{"compound": "zirconium molybdenum silicide (Zr2Mo3Si4)", "space_group": "#62", "method": "DFT-r2SCAN", "first-neighbor distance r(Si–Si) [Å]": 2.47, "d_NN(Mo–Si) [Å]": 2.48, "d_NN(Zr–Si) [Å]": 2.73}
{"compound": "FrTbO2", "space_group": "P63/mmc", "method": "DFT-r2SCAN", "d_NN(Tb–O) [Å]": 2.35, "d_NN(Fr–O) [Å]": 3.15}